First-principles data

According to RPBE, interstitial O next to a vacancy of Ti in Ti5Si3 in P63/mcm (vacancy on the 6g Ti site) (remark: not checked against measurements; a lower pair with a displaced host atom isn't counted) has a formation energy relative to that of O's most stable site (extreme Ti-rich limit, where a native defect costs no energy) of 3.59 eV, a formation energy relative to that of O's most stable site (extreme Si-rich limit, where a native defect costs no energy) of 2.16 eV and a formation energy relative to that of O's most stable site (chemical potentials midway between their two extremes) of 2.88 eV. According to DD-PBE0 on HSE06 geometries, an Al_Y-Ge_Y pair in cubic Y₂O₃ (charge 0, spin 1/2, on the Y site with 6 O at a mean 2.28 Å and the Y site with 6 O at a mean 2.28 Å, about C1 symmetry, nucleus: Ge with 3 O at 1.82 to 1.89 Å, part of the defect and with the most spin) (remark: this charge is never the stable one; the isotropic part lacks core polarization) has an isotropic ⁷³Ge hyperfine coupling a of -814 MHz and an axial ⁷³Ge hyperfine coupling b (A∥ = a + 2b) of -17.1 MHz. At the PBEsol ΔSCF on r2SCAN+rVV10 geometries level, a C atom (bonded to 3 H and N; one of 6 alike) of intact adsorbed HfCp(NMe2)3 on bare Ta(110) surface (surface coverage 0.81 nm⁻²) (remark: its lab check passed, but had no case like this; partly dissociated, with a bond stretched by over 18%) shows a core-level C 1s binding energy (from the Fermi level, calibrated to one measured line) of 285.65 eV. According to r2SCAN+rVV10, the reaction O-H* + SiMeCl3 → O-SiMeCl2* + HCl (first ligand exchange) on hydroxylated monoclinic HfO₂(1̄11) surface bearing 2.3 terminal OH and 2.3 bridging OH per nm² (1.31 nm² supercell) (remark: not checked against measurements) has a reaction energy (from the separated reactants to the separated products) of -0.93 eV, a reaction energy (from the separated reactants to the separated products, at the best site found) of -1.11 eV, a reaction energy (from the separated reactants to the adsorbed products, before desorption) of -1.58 eV and a desorption energy of the gaseous product of 0.64 eV. According to r2SCAN molecular dynamics, a recoiling N atom in GaN in P63mc (wurtzite structure, bonded to 4 Ga, 192-atom cell at 0 K, kicked about 3° off the line of one of its bonds, away from that neighbour, 68° from pointing at a bonded neighbour, 107° from the c axis, on a line that passes 1.4 Å from the N atom 4.3 Å ahead) (remark: not checked against measurements; from the kinematics of one head-on collision with a free atom) has a minimum Xe ion energy to give the threshold recoil (for any lasting damage) of 47.1 eV and a minimum electron energy to give the threshold recoil (for any lasting damage) of 95.7 keV. At the r2SCAN level, beryllium-doped GaAlAs₂ (P-4m2) containing 3.4×10²⁰ cm⁻³ of substitutional Be_Al (3.12% of that sublattice) (periodically doped ordered alloy, neutral impurities, r2SCAN cell parameters from before doping, excluding SOC) (remark: not checked against measurements) shows a Fermi level below the valence band edge (undoped host with as many holes in rigid bands) of 0.122 eV and a density of states at the Fermi level (undoped host with as many holes in rigid bands) of 4.7e+21 per eV per cm³. According to r2SCAN+rVV10//rev-vdW-DF2, Cl transfer to the surface (SiCl₄* → SiCl₃* + Cl*) on the Si-terminated (112) slab of tetragonal WSi₂ with a preadsorbed O layer of 2.4 atoms nm⁻² (surface cell area 1.24 nm²) (remark: the same calculation in rev-vdW-DF2 missed its lab check on clean surfaces' barriers; the layer has a lower arrangement that the search missed; counts from the reactant's rearranged layer; the top may be too high, as its layer is in a higher form than the reactant's) has an energy of the transition state relative to the gas-phase reactant of 0.56 eV. According to r2SCAN ΔSCF on r2SCAN+rVV10 geometries, a surface Ru atom (bonded to 3 H and 9 Ru, and to Hf of the adsorbate; level with the adsorbate-free surface's top heavy atom) beside reacted Hf(OEt)4 (turned into C8H21HfO4 (with H from the slab, on Ru)) on Ru(0001), with a full layer of H in fcc hollows (coverage 0.63 per nm²) (remark: its lab check passed, but had no case like this; other products may be lower) has a core-level Ru 3d5/2 binding energy (from the Fermi level, calibrated to one measured line) of 279.74 eV, a core-level Ru 3d5/2 binding-energy shift (relative to the substrate's own line) of -0.26 eV, an initial-state part of the Ru 3d5/2 shift (relative to the substrate's own line) of -0.17 eV and a final-state (screening) part of the Ru 3d5/2 shift (relative to the substrate's own line) of -0.09 eV.